Simulation summary

crystal, symmetry, case, functional, result
V6RhGa, Pm-3, "neutral vacancy on the gallium sublattice, 32-atom supercell", r2SCAN, mean outward NN displacement Δr around the defect -0.018 Å; maximum displacement of a host atom from its unrelaxed position 0.026 Å
Sc2CoSiGe, C2/m, -, r2SCAN+rVV10, average volume per atom 16.2 Å^3/atom